Formula	Symmetry	Theory	Mean distance from Pb to its 2 nearest neighbours [Å]
orthorhombic SnPb5SiO8	Imm2	r2SCAN meta-GGA	2.182
orthorhombic Sn5PbSiO8	Imm2	r2SCAN meta-GGA	2.237